Computed values

PBEsol+DMFT predicts that Re substituting for Fe in Be4FeSi (F-43m) (1 in 8) has a largest paramagnetic-state d-shell local moment at long times of 0.114 μB and a maximum instantaneous local moment of a d shell of 1.579 μB.
optB88-vdW predicts that a Zr2MoAu(110) slab (P4/mmm) (4.8 Å film) (remark: doubtful) has a N(E) within ~0.2 eV of EF of 0.820 states/eV per atom.
PBEsol gives Pt4NiAl4Co (Amm2) (remark: doubtful: the cell and its end members may not have kept one structure) a ΔH_mix relative to Pt4NiAl5 (Cmmm) and Pt4NiCo5 (Cmmm) of -42.29 meV per atom.
PET-OMat-S (machine-learned potential) gives a silicon-on-aluminum substitution (site 2 of 3) in Ga5Al3As8 (R3m) (1 in 9) a substitution energy E_sub of 1.32 eV.
PBEsol predicts that IrCo5 (Cm) has a N(E) within ~0.2 eV of EF of 1.019 states/eV per atom, a DOS spin polarization near EF of -27.11 %, a Voigt–Reuss–Hill shear modulus of 129.4 GPa, an aggregate Young's modulus Y (VRH) of 331.9 GPa, a largest single-site spin moment (m_max) of 1.768 μB and a Poisson's ratio (Voigt–Reuss–Hill average) of 0.282.
PBEsol gives CoPt2Ni3 (Cm) a net magnetization of 0.75 μ_B/atom.
HSE06 predicts that a (10-10) film of Hf6AgSb2 (about 13 Å thick (on the ordered crystal's own axes), with Ti for the outermost Hf) (remark: doubtful) has an E_vac − EF of 3.76 eV.
HSE06 predicts that a Sc4CNO2(100) slab (I4/mmm) (6.7 Å film) has a N(E) within ~0.2 eV of EF of 0.175 states/eV per atom.
PET-OMat-S+D3(BJ) (machine-learned potential) gives a neutral phosphorus monovacancy (next to 3 Ga and 1 In) in In3Ga4P4As3 (R3m) (42-atom cell, from the pure elements) an E_form of 2.81 eV.
HSE06 predicts that a Ni5CuAl4(101) slab (P4/mmm) (11.3 Å film) (remark: doubtful: it includes the strain energy of another functional's geometry) has a surface energy σ of 2.37 J/m².
vdW-DF2 gives the (100) surface of Be2SnGeP4 (I-4) (10.5 Å film) (remark: doubtful: the cells may differ in a second way, such as a distortion that only some of them made, so their differences needn't come from the stated change) an ionisation energy of 5.35 eV.
HSE12 predicts that a (11-20) film of Ga4N3P (about 8 Å thick (on the ordered crystal's own axes), with Sb for the outermost P) has a calculated min. direct gap of 1.496 eV.
HSE06 gives HfIn7Bi8 (Imm2) (middle pair) a N(E) within ~0.4 eV of EF of 0.346 states/eV per atom.
vdW-DF2 gives P substituting for Se in Te2Se (R3m) (1 in 16) (remark: doubtful: it includes the strain energy of another functional's geometry) a substitution energy E_sub of 1.31 eV.
PBEsol predicts that a CeIrSb(010) slab (Pnma) (9.1 Å film) has an E_vac − EF of 3.77 eV.
r2SCAN gives Y2Sc8AlGaN12 (Cm) a harmonic mean of the directional hole effective masses of 0.472 m0 and a ΔH_mix relative to YSc4GaN6 (P3m1) and YSc4AlN6 (P3m1) of 0.133 meV per atom.
PBEsol predicts that MnFe3Pt (Fmm2) (remark: doubtful: the cells may differ in a second way, such as a distortion that only some of them made, so their differences needn't come from the stated change) has a V/N of 12.2 A^3/atom.
HISS predicts that Mg3Se2Te (Cc) has a me* of 0.21 m0.
optB88-vdW gives a neutral N interstitial in CaRh2 (Fd-3m) (24-atom cell) a N(E) within ~0.4 eV of EF of 0.902 states/eV per atom.
r2SCAN predicts that a Sc2IrAg(110) slab (Fm-3m) (6.9 Å film) has an E_vac − EF of 3.86 eV.
PET-MAD-S 1.6 (machine-learned potential) gives the (010) surface of YSc2CuAl3Ge2 (Amm2) (5.9 Å film) a surface energy σ of 1.37 J/m².
LDA predicts that a Sc2Ti2Ge2N(100) slab (I4/mmm) (10.0 Å film) has a N(E) within ~0.2 eV of EF of 0.928 states/eV per atom.
r2SCAN gives a neutral nickel-on-yttrium antisite (14-fold site) in Y5Ni2Bi (Fmmm) (32-atom cell, from the pure elements) an E_form of 0.31 eV.
HSE06 predicts that a Na2Nb2Se3S(11-20) slab (P3m1) (7.0 Å film) (remark: doubtful: it includes the strain energy of another functional's geometry) has a surface energy σ of 1.09 J/m².
PBEsol predicts that a phosphorus-on-tellurium substitution in MgHgSeTe (Pmm2) (12.5% P) has a length of lattice vector a of 4.409 Å, a b-axis length of 4.437 Å, a c of 6.128 Å, a ⟨d⟩ from the doped site to its 4 NNs of 2.468 Å and an atomic volume change ΔΩ/Ω0 of -2.074 %.
r²SCAN+D3(BJ) predicts that the (0001) surface of TaRh3 (P63/mmc) (6.6 Å film) has an E_vac − EF of 5.02 eV.
PBEsol gives As substituting for Sb (site 1 of 3) in Sr2Ni3AuSb4 (C222) (1 in 12) a substitution energy E_sub of -0.20 eV.
MVS gives a neutral Rh-on-V antisite in VRh3 (P63/mmc) (24-atom cell) a N(E) within ~0.4 eV of EF of 0.905 states/eV per atom.
r2SCAN gives TaTi3V4Si4 (I4mm) a calculated Eg of 0.00 eV.
HISS gives a bismuth-on-hafnium substitution in HfTaSe2Te2 (P2/m) (1 in 4) a N(E) within ~0.4 eV of EF of 0.292 states/eV per atom.
HSE06 gives a (101) film of PtSi (about 8 Å thick, with Co for the outermost Pt) an E_vac − EF of 4.10 eV.
PBEsol predicts that a GaSn2Sb(110) slab (I-42d) (6.7 Å film) has a N(E) within ~0.2 eV of EF of 0.252 states/eV per atom.